First-principles data

Calculations on gaseous BCl2(acac) (name: (acetylacetonato)dichloroborane) with binary-encounter-Bethe (BEB) theory on G0W0 levels//ωB97X-D3(BJ) (remark: not checked against measurements) yield a total electron-impact ionization cross section at 100 eV of 23.0 Å², a total electron-impact ionization cross section at 200 eV of 18.4 Å², a total electron-impact ionization cross section at 500 eV of 10.8 Å² and a total electron-impact ionization cross section at 1000 eV of 6.59 Å². With DFT-r2SCAN, we obtain for Si on As's site next to interstitial Li in zinc-blende GaAs (space group F-43m) (charge 0, atom: Li with 1 Si at 2.46 Å, 3 As at 2.52 Å and 6 Ga at 2.80 to 2.91 Å, part of the defect) a Bader charge of Li (ground state) of 0.84 e. With DFT-r2SCAN, we obtain for Ta at the Σ19 (331)[1-10] symmetric tilt grain boundary in fcc Cu (substituting on the most compressed Cu site, one solute atom per 1.11 nm²) (remark: this method missed its lab check) a segregation energy from a substitutional site in bulk Cu (negative if bound) of 0.13 eV. Calculations on nitrogen incorporated on the oxygen sublattice next to a vacant yttrium site in bixbyite yttrium oxide (charge +1, C1 symmetry, atom: the defect's N, with 2 O and 2 Y as neighbours) with DFT-r2SCAN (remark: the defect has a further local mode, which wasn't calculated) yield a single-atom (Einstein) wavenumber (stiffest axis, with all other atoms held) of 832 cm-1, a single-atom (Einstein) wavenumber (middle axis, with all other atoms held) of 671 cm-1 and a single-atom (Einstein) wavenumber (softest axis, with all other atoms held) of 206 cm-1. With DFT-r2SCAN, we obtain for a Ga atom (bonded to 4 O; 2.82 Å from the defect) at interstitial H (charge +1; as a hydroxyl; nearest metals In at 2.5 Å, Ga at 2.6 Å, In at 2.6 Å, Ga at 2.8 Å and In at 2.8 Å) in amorphous In-Ga oxide (In:Ga = 2:1) (remark: not checked against measurements; a learned potential made the glass; without the cell's charged background, about 0.2 eV higher per unit of positive charge; with the core hole its sign may differ) an initial-state Ga 1s binding-energy shift (relative to its element's mean in the defect-free film) of 0.08 eV and an initial-state Ga 1s binding-energy shift (relative to the same atom without the defect) of 0.05 eV. Calculations on a Cu adatom on Os(0001) with RPBE (remark: the same calculation in r2SCAN+rVV10 missed its lab check on metal adatoms) yield an adsorption energy from the free atom (negative if bound) of -2.980 eV. With r2SCAN+rVV10, we obtain for the reaction Si-N + HBr → Si-Br + H-N of one molecule with one Si-N bond in SiBCN (amorphous, 8 at% H, model formula Si28B24N54C8H10) (at one 1.67 Å bond picked as typical, with the attacked Si bonded to 3 N and 1 C, and the leaving N to 3 Si at angles of 124° and 140° to the bond, at the transition state) (remark: the glass is a bond-switching model; other bonds change too; the attacked bond doesn't fully break) a Bader charge of the attacked Si of 2.93 e, a Bader charge of the leaving N of -2.22 e, a Bader charge of the molecule's Br of -0.36 e and a Bader charge of the transferred H of 0.18 e. Calculations on a single Ge adatom on Hf(0001) with DFT-PBEsol (remark: not checked against measurements) yield an adsorption energy from the free atom (negative if bound) of -4.923 eV.